- Rh₃Pt (No. 194), neutral Rh-on-Pt antisite (RhPt), 24-site supercell: r²SCAN+SOC density of states within about 0.4 eV of the Fermi level 1.708 states/eV per atom
- FeAlF6 (P-31c), neutral Al interstitial, 48-atom cell: r²SCAN net spin moment of the cell 27 μB, largest spin moment on one atom 4.071 μB